Computed values

* titanium vanadium oxide (Ti₂VO₆) (space group P4₂/mnm, no. 136), Vac_O⁰ (site 1 of 2), 36 atoms/cell: OFR2 net spin moment of the cell 6 μB, largest spin moment on one atom 1.328 μB
* scandium aluminum nitride (Sc₅AlN₆) (space group Cmmm, no. 65), V_Sc⁰ (site 2 of 3), 24 atoms/cell: PBEsol+SOC (remark: doubtful: the moment doesn't fit the electron count, so bands are partly filled on this k-mesh) net spin moment of the cell 0.657 μB, largest spin moment on one atom 0.121 μB, largest orbital moment on one atom, in size 0.000 μB